We ran PBEsol on polar orthorhombic (Pca21) Hf0.5Zr0.5O2 with Zn on 3.12% of the cation sites and compensating vacancies on 1.56% of the O sites ((111) film at +2% biaxial strain, one quasi-random Zr16Hf15ZnO63 cell, uniform polarization reversal through the tetragonal structure) (remark: the same calculation in r2SCAN+rVV10 missed its lab check; the tetragonal structure is distorted; real films switch at far lower fields) and found that its ideal coercive field from the steepest point of the switching energy profile, forward is 9.4 MV/cm and its theoretical intrinsic coercivity from the steepest slope of the polarization-reversal path, backward is 6.7 MV/cm.
We ran r2SCAN on Ca-Si co-doped wurtzite GaN with 8.33% Ca and 8.33% Si on the cation sites (biaxially strained (0%) (0001) film, single Ga<sub>40</sub>Ca<sub>4</sub>Si<sub>4</sub>N<sub>48</sub> SQS, coherent polarization reversal through the layered hexagonal phase) (remark: the same calculation in r2SCAN+rVV10 missed its lab check; real films switch at far lower fields) and found that its ideal coercive field from the steepest point of the switching energy profile, forward is 42.6 MV/cm and its theoretical intrinsic coercivity from the steepest slope of the polarization-reversal path, backward is 42.0 MV/cm.
When polar orthorhombic (Pca21) ZrO2 with Ti on 12.5% of the cation sites ((001) film at -2% biaxial strain, one quasi-random Zr28Ti4O64 cell, uniform polarization reversal through the tetragonal structure) is calculated with r2SCAN+rVV10 (remark: this method missed its lab check; real films switch at far lower fields), the ideal coercive field from the steepest point of the switching energy profile, forward is 9.9 MV/cm and the theoretical intrinsic coercivity from the steepest slope of the polarization-reversal path, backward is 14.2 MV/cm.
We ran PBEsol on Pca2₁ Hf<sub>0.5</sub>Zr<sub>0.5</sub>O<sub>2</sub>:N (3.12% anion-site substitution, 1.56% of O sites vacant for charge compensation) (biaxially strained (+2%) (111) film, single Hf<sub>16</sub>Zr<sub>16</sub>O<sub>61</sub>N<sub>2</sub> SQS, coherent polarization reversal by exchange of the polar and nonpolar spacer layers) (remark: the same calculation in r2SCAN+rVV10 missed its lab check; real films switch at far lower fields) and found that its ideal coercive field from the steepest point of the switching energy profile, forward is 8.6 MV/cm and its theoretical intrinsic coercivity from the steepest slope of the polarization-reversal path, backward is 5.0 MV/cm.
We ran r2SCAN on vacancy-compensated Zn-doped Pca2₁ ZrO<sub>2</sub>, Zn on 3.12% of cation sites and vacancies on 1.56% of O sites ((001) thin film, in-plane biaxial strain -2%, one Zr<sub>31</sub>ZnO<sub>63</sub> quasirandom supercell, homogeneous ferroelectric switching along the Pbcm path in which O²⁻ penetrates the cation planes) (remark: the same calculation in r2SCAN+rVV10 missed its lab check; real films switch at far lower fields) and found that its ideal coercive field from the steepest point of the switching energy profile, forward is 14.1 MV/cm and its theoretical intrinsic coercivity from the steepest slope of the polarization-reversal path, backward is 14.1 MV/cm.
We ran r2SCAN on Ca-Si co-doped wurtzite Al<sub>0.67</sub>Sc<sub>0.33</sub>N with 2.08% Ca and 2.08% Si on the cation sites (zero stress, single Al<sub>30</sub>Sc<sub>16</sub>SiCaN<sub>48</sub> SQS, homogeneous polarization switching via the nonpolar h-BN-like phase) (remark: the same calculation in r2SCAN+rVV10 missed its lab check; real films switch at far lower fields) and found that its ideal coercive field from the steepest point of the switching energy profile, forward is 14.3 MV/cm and its theoretical intrinsic coercivity from the steepest slope of the polarization-reversal path, backward is 14.1 MV/cm.
When Ca-Sn co-doped wurtzite AlN with 8.33% Ca and 8.33% Sn on the cation sites (zero stress, single Al<sub>40</sub>Ca<sub>4</sub>Sn<sub>4</sub>N<sub>48</sub> SQS, homogeneous polarization switching via the nonpolar h-BN-like phase) is calculated with r2SCAN+rVV10 (remark: this method missed its lab check; real films switch at far lower fields), the ideal coercive field from the steepest point of the switching energy profile, forward is 28.9 MV/cm and the theoretical intrinsic coercivity from the steepest slope of the polarization-reversal path, backward is 27.9 MV/cm.
We ran r2SCAN on Sn-alloyed polar Pca2₁ ZrO<sub>2</sub> with Sn on 6.25% of cation sites (ε = -2% (biaxial), (001) film, Zr<sub>30</sub>Sn<sub>2</sub>O<sub>64</sub> SQS supercell, uniform P reversal along the tetragonal-mediated path) (remark: the same calculation in r2SCAN+rVV10 missed its lab check; real films switch at far lower fields) and found that its ideal coercive field from the steepest point of the switching energy profile, forward is 10.4 MV/cm and its theoretical intrinsic coercivity from the steepest slope of the polarization-reversal path, backward is 11.8 MV/cm.
When Ca-Si co-doped wurtzite Al<sub>0.75</sub>Sc<sub>0.25</sub>N with 2.08% Ca and 2.08% Si on the cation sites (zero stress, single Al<sub>34</sub>Sc<sub>12</sub>SiCaN<sub>48</sub> SQS, homogeneous polarization switching via the nonpolar h-BN-like phase) is calculated with PBEsol (remark: the same calculation in r2SCAN+rVV10 missed its lab check; real films switch at far lower fields), the ideal coercive field from the steepest point of the switching energy profile, forward is 14.5 MV/cm and the theoretical intrinsic coercivity from the steepest slope of the polarization-reversal path, backward is 13.6 MV/cm.
When vacancy-compensated Er-doped Pca2₁ HfO<sub>2</sub>, Er on 6.25% of cation sites and vacancies on 1.56% of O sites (biaxially strained (0%) (111) film, single Hf<sub>30</sub>Er<sub>2</sub>O<sub>63</sub> SQS, coherent polarization reversal by exchange of the polar and nonpolar spacer layers) is calculated with PBEsol (remark: the same calculation in r2SCAN+rVV10 missed its lab check; real films switch at far lower fields), the ideal coercive field from the steepest point of the switching energy profile, forward is 14.2 MV/cm and the theoretical intrinsic coercivity from the steepest slope of the polarization-reversal path, backward is 11.6 MV/cm.
When polar orthorhombic (Pca21) ZrO2 with Ca on 3.12% of the cation sites and W on 3.12% of the cation sites (stress-free, one quasi-random Zr30CaWO64 cell, uniform polarization reversal with the polar and spacer layers swapping roles) is calculated with PBEsol (remark: the same calculation in r2SCAN+rVV10 missed its lab check; real films switch at far lower fields), the ideal coercive field from the steepest point of the switching energy profile, forward is 9.1 MV/cm and the theoretical intrinsic coercivity from the steepest slope of the polarization-reversal path, backward is 8.5 MV/cm.
When vacancy-compensated Y-doped Pca2₁ HfO<sub>2</sub>, Y on 6.25% of cation sites and vacancies on 1.56% of O sites (biaxially strained (-2%) (001) film, single Hf<sub>30</sub>Y<sub>2</sub>O<sub>63</sub> SQS, coherent polarization reversal by exchange of the polar and nonpolar spacer layers) is calculated with LDA (remark: the same calculation in r2SCAN+rVV10 missed its lab check; real films switch at far lower fields), the ideal coercive field from the steepest point of the switching energy profile, forward is 13.3 MV/cm and the theoretical intrinsic coercivity from the steepest slope of the polarization-reversal path, backward is 10.1 MV/cm.
When Sn-alloyed polar Pca2₁ Hf<sub>0.5</sub>Zr<sub>0.5</sub>O<sub>2</sub> with Sn on 6.25% of cation sites ((111) thin film, in-plane biaxial strain -2%, one Hf<sub>15</sub>Zr<sub>15</sub>Sn<sub>2</sub>O<sub>64</sub> quasirandom supercell, homogeneous ferroelectric switching along the Pbcm path in which O²⁻ penetrates the cation planes) is calculated with r2SCAN (remark: the same calculation in r2SCAN+rVV10 missed its lab check; real films switch at far lower fields), the ideal coercive field from the steepest point of the switching energy profile, forward is 15.1 MV/cm and the theoretical intrinsic coercivity from the steepest slope of the polarization-reversal path, backward is 15.2 MV/cm.
We ran r2SCAN on Pca2₁ ZrO<sub>2</sub>:N (3.12% anion-site substitution, 1.56% of O sites vacant for charge compensation) (biaxially strained (-2%) (001) film, Zr<sub>32</sub>O<sub>61</sub>N<sub>2</sub> cell, single-domain polarization reversal passing through the tetragonal phase) (remark: the same calculation in r2SCAN+rVV10 missed its lab check; real films switch at far lower fields) and found that its ideal coercive field from the steepest point of the switching energy profile, forward is 9.1 MV/cm and its theoretical intrinsic coercivity from the steepest slope of the polarization-reversal path, backward is 6.4 MV/cm.
When Al,P-codoped polar orthorhombic Hf<sub>0.5</sub>Zr<sub>0.5</sub>O<sub>2</sub> (Pca2₁) with 3.12% Al and 3.12% P on the cation sites (stress-free, single Hf<sub>15</sub>Zr<sub>15</sub>AlPO<sub>64</sub> special quasirandom structure, collective polarization reversal through the Pbcm intermediate with oxygen crossing the cation planes) is calculated with r2SCAN (remark: the same calculation in r2SCAN+rVV10 missed its lab check; real films switch at far lower fields), the ideal coercive field from the steepest point of the switching energy profile, forward is 29.5 MV/cm and the theoretical intrinsic coercivity from the steepest slope of the polarization-reversal path, backward is 27.5 MV/cm.
We ran PBEsol on nonstoichiometric wurtzite-type Zn<sub>0.67</sub>Mg<sub>0.33</sub>O in which 4.17% of the oxygen positions are left empty and uncompensated (zero stress, single Zn<sub>32</sub>Mg<sub>16</sub>O<sub>46</sub> SQS, homogeneous polarization switching via the nonpolar h-BN-like phase) (remark: the same calculation in r2SCAN+rVV10 missed its lab check; real films switch at far lower fields) and found that its ideal coercive field from the steepest point of the switching energy profile, forward is 12.2 MV/cm and its theoretical intrinsic coercivity from the steepest slope of the polarization-reversal path, backward is 12.2 MV/cm.